DFT results

When lanthanum scandium telluride (La3ScTe4) (Cmmm, No. 65) is calculated with r2SCAN+rVV10, the La 5d orbital occupancy per atom is 2.3, the La 4f orbital occupancy per atom is 0.2, the band center ε_4f − EF of occupied La states is -1.96 eV, the Sc 3d orbital occupancy per atom is 1.9, the band center ε_3d − EF of occupied Sc states is -2.46 eV and the Te 5s orbital occupancy per atom is 1.6. We ran DFT (r2SCAN) on B5 Na3 O8 S1 (P21/c, No. 14) and found that its formation energy from the elements is -2.4 eV per atom. We ran r2SCAN+U on rubidium indium uranium bromide (RbInUBr6) (P-31c, No. 163) and found that its electric field gradient (EFG) Vzz at rubidium nuclei is 1.01 ×10²¹ V/m², its EFG asymmetry parameter η at the Rb site is 0.00, its Rb quadrupolar coupling magnitude is 3.27 MHz, its Rb NQR frequency ν_NQR (highest line) is 1.63 MHz, its electric field gradient (EFG) Vzz at indium nuclei is 1.60 ×10²¹ V/m² and its EFG asymmetry parameter η at the In site is 0.00. When tantalum zinc nitride (Ta3Zn3N) (Fd-3m, No. 227) is calculated with DFT (r2SCAN), the ε1 at 633 nm is 3.9 and the Im(ε) at 633 nm is 17. We ran r2SCAN+rVV10 on zinc indium aluminum selenide (ZnInAlSe4) (I-4, No. 82) and found that its hole effective mass in the ab plane is 0.68 m_e and its hole mass parallel to the c-axis is 0.89 m_e. When rubidium bismuth indium telluride (Rb2BiInTe4) (I-42m, No. 121) is calculated with r2SCAN + SOC, the valence-band spin splitting Δv is 2 meV and the conduction-band spin splitting Δc is 300 meV. We ran DFT (r2SCAN) on Y2Au15In2 intermetallic (R-3m, No. 166) and found that its R(450 nm) is 50 %, its R(550 nm) is 61 %, its R(633 nm) is 68 % and its R(650 nm) is 69 %. When B2 Li3 O6 Sc1 (P21/c, No. 14) is calculated with r2SCAN shifted to the HSE06 gap, the index of refraction along b at a wavelength of 589 nm is 1.67, the n(589 nm) at 20° from c is 1.69 and the refractive index at 589 nm for light polarized at 50° to a is 1.71. When SrLa2Pd2 intermetallic (P4/mbm, No. 127) is calculated with DFT (r2SCAN), the ρλ product along the least favorable axis is 24.4 ×10⁻¹⁶ Ω m². When niobium selenide (Nb2Se3) (P3m1, No. 156) is calculated with r2SCAN+rVV10, the L* is 68, the CIELAB a* is 3, the b* is -5 and the C* (CIELAB color) is 6. We ran r2SCAN+rVV10 on Ba1 Sb2 Se4 (Cmcm, No. 63) and found that its Sb quadrupolar coupling magnitude is 70.2 MHz and its Sb NQR frequency ν_NQR (highest line) is 20.6 MHz. When Sr2In5Al3 intermetallic (P-4m2, No. 115) is calculated with DFT (r2SCAN), the In 5s orbital occupancy per atom is 1.1, the band center ε_5s − EF of occupied In states is -6.04 eV, the In 5p orbital occupancy per atom is 2.3, the band center ε_5p − EF of occupied In states is -3.21 eV, the Al 3p orbital occupancy per atom is 2.4 and the band center ε_3p − EF of occupied Al states is -3.12 eV. When rubidium lithium gallium bromide (RbLiGa2Br8) (R-3, No. 148) is calculated with r2SCAN + SOC, the bandgap (r2SCAN, SOC included) is 3.96 eV. We ran DFT (r2SCAN) on Ge3 Sc8 Se1 Te4 (R-3m, No. 166) and found that its Sc 3d orbital occupancy per atom is 1.8, its band center ε_3d − EF of occupied Sc states is -2.65 eV, its Ge 4s orbital occupancy per atom is 1.5, its band center ε_4s − EF of occupied Ge states is -8.64 eV, its Ge 4p orbital occupancy per atom is 3.5 and its band center ε_4p − EF of occupied Ge states is -2.15 eV. We ran DFT (r2SCAN) on SrLaGa2 intermetallic (P21/m, No. 11) and found that its mean atoms-in-molecules (AIM) charge on Sr is 1.30 e, its mean atoms-in-molecules (AIM) charge on La is 1.28 e and its mean atoms-in-molecules (AIM) charge on Ga is -1.29 e. We ran r2SCAN+U shifted to the HSE06 gap on LiBaCrF6 (P21/c) and found that its refractive index extrapolated to infinite wavelength is 1.51, its ion-clamped dielectric constant is 2.29, its 589 nm refractive index is 1.52, its optical birefringence (λ → ∞) is 0.015, its birefringence at 589 nm is 0.015 and its Abbe coefficient is 81. When Bi2CuPaS6 (R3) is calculated with r2SCAN+rVV10, the electron DOS mass mde is 18 m_e, the effective density of states in the conduction band at 300 K is 1.9e+21 cm^-3, the energy separation between the two lowest conduction bands is 0.07 eV, the hole mass is 2.3 m_e, the density-of-states mass md* for holes is 7.8 m_e and the NV (300 K) is 5.5e+20 cm^-3. We ran r2SCAN + SOC on In1 Se3 Si1 (P-31m, No. 162) and found that its valence-band spin splitting Δv is 0.00 meV, its spin-splitting parameter α of the valence band is 0.00 eV Å, its conduction-band spin splitting Δc is 0.00 meV and its spin-splitting coefficient α for conduction electrons is 0.00 eV Å. We ran DFT (r2SCAN) on LaGa2Al (Ama2) and found that its La 5d PDOS at EF (states/eV/La atom) is 0.45, its La 4f PDOS at EF (states/eV/La atom) is 0.073, its Ga 4s PDOS at EF (states/eV/Ga atom) is 0.021, its Ga 4p PDOS at EF (states/eV/Ga atom) is 0.21 and its Al 3p PDOS at EF (states/eV/Al atom) is 0.22. We ran DFT (r2SCAN) on YMg2Sn2 (Cmcm) and found that its hyperbolic bandwidth is 0.00 eV and its absorptive part ε2 of the interband dielectric function averaged from 800 to 2500 nm is 41. When CaRh2Zn9 intermetallic (I41/amd, No. 141) is calculated with DFT (r2SCAN), the cell volume per atom is 16 Å3/atom. When Ba5Pd2AlO11 (Pnma) is calculated with DFT (r2SCAN), the O 2p orbital occupancy per atom is 5.2 and the band center ε_2p − EF of occupied O states is -2.08 eV. When P1 Sc4 Se2 Te1 (P2/m, No. 10) is calculated with DFT (r2SCAN), the abs. cross section per particle volume (small sphere in water, 400–700 nm) is 17 μm²/μm³ and the abs. cross section per particle volume (small sphere in water, 700–1350 nm) is 14 μm²/μm³. We ran DFT (r2SCAN) on Ba2Pt4AuAs3 (P-4m2) and found that its As 4s orbital occupancy per atom is 1.7, its band center ε_4s − EF of occupied As states is -11.54 eV, its As 4p orbital occupancy per atom is 3.7 and its band center ε_4p − EF of occupied As states is -4.04 eV. We ran DFT (r2SCAN) on Ag2 Ge1 O5 Ti1 (Cmc21, No. 36) and found that its calculated band-gap energy is 1.4 eV. We ran DFT (r2SCAN) on Li3Au4Al intermetallic (I4/mmm, No. 139) and found that its electric field gradient (EFG) Vzz at aluminum nuclei is -0.09 ×10²¹ V/m², its EFG asymmetry parameter η at the Al site is 0.00, its Al quadrupolar coupling magnitude is 0.334 MHz and its Al NQR frequency ν_NQR (highest line) is 0.100 MHz. When plutonium hydride (Pu2H5) (I41/amd, No. 141) is calculated with DFT (r2SCAN), the formation energy from the elements is -0.6 eV per atom. When barium copper chromium selenide (BaCuCrSe3) (Cmcm, No. 63) is calculated with DFT (r2SCAN), the magnetization is 0.26 T and the electron spin polarisation at εF is 80 %. We ran DFT (r2SCAN) on SrMg5Au2 intermetallic (Immm, No. 71) (remark: metallic, and in good metals electrons carry most of the heat) and found that its B/G is 2.14, its longitudinal acoustic velocity is 3.80 km/s, its transverse elastic wave velocity vt is 2.04 km/s, its average speed of sound is 2.28 km/s, its Debye temp. is 236 K and its minimal lattice thermal conductivity (k_min) is 0.53 W/(m K). We ran DFT (r2SCAN) on Mg2AgAu2 intermetallic (C2/m, No. 12) and found that its mean Mg Bader volume is 5.9 Å^3, its mean Ag Bader volume is 21.7 Å^3 and its mean Au Bader volume is 27.0 Å^3. We ran DFT (r2SCAN) on Gd4 K2 Na2 Nb2 O13 (C2/c, No. 15) and found that its calculated smallest direct band-gap energy Eg,dir is 4.30 eV. When Sr2ZnRhO6 (I4/m) is calculated with r2SCAN + SOC, the MAE density is 0.21 MJ/m³ and the magnetocrystalline anisotropy (MCA) is 0.16 meV per magnetic atom.